{"formula": "Co2Pd4Ge2Si", "sg": "Pm", "case": "in the Pt2Pd4Ge2Si lattice", "xc": "DFT-PBEsol", "DOS near E_F (about ±0.2 eV) [states/eV per atom]": 0.683, "spin polarisation in the vicinity of the Fermi level [%]": -54.68, "maximum site-projected spin moment [Bohr magnetons]": 1.218}
{"formula": "Ho2Ni3Ge5", "sg": "Ibam", "xc": "DFT-PBE", "volume per atom [Å³ per atom]": 17}